R-type MoSe2 homobilayer with AbA BcB stacking, biaxial strain of +4%, stacking sequence read from the bottom up, capital letters denote anions by HSE06 on r²SCAN+rVV10 geometries (remark: not checked against measurements) -> vacuum-aligned VBM at Γ (upper-side vacuum) -5.400 eV, layer 1 character of the valence-band maximum (bottom layer = 1) 46 %, layer 2 character of the valence-band maximum (bottom layer = 1) 54 %, K-point conduction-band minimum (CBM) measured from the upper-surface vacuum level -4.514 eV, layer-resolved CBM weight (layer 1, numbered bottom to top) 100 %, layer-resolved CBM weight (layer 2, numbered bottom to top) 0.00 %
bare Ru(0001) slab, bis(ethylcyclopentadienyl)ruthenium adsorbed on a full inhibitor layer of isopropanol (bound by iPrOH → C3H7O* + ½ H2; 3.8 per nm²), less one molecule per cell,, surface cell area 1.57 nm² by r²SCAN+rVV10 -> shortest adsorbate–surface C–Ru distance (C of the adsorbate, Ru of the surface) 2.39 Å, height of the precursor's Ru relative to the undisturbed layer's topmost non-H atom 0.7 Å, sum of the Bader net atomic charges over the adsorbed molecule -0.07 e
beta-Si3N4, C in an interstitial position (C_i), lowest-energy configuration for each charge state by DD-r²SCAN (remark: not checked against measurements) -> ε(2−/−) − Ev 4.24 eV, pressure dependence of the (-1/-2) level above EV, d(ET − EV)/dP 19 meV/GPa, pressure coefficient of EC − ε(-1/-2) -5 meV/GPa
4-atom Mo cluster on hydroxylated monoclinic HfO2(-111), with 2.3 terminal OH and 2.3 bridging OH per nm², lowest-energy structure found, unreacted with the surface by r²SCAN+rVV10 (remark: this method missed its lab check; may include a change of the surface itself; rests on an intact structure that is metastable against reacting with the surface) -> energy required to detach a single atom from the cluster onto the bare surface as an isolated adatom 2.79 eV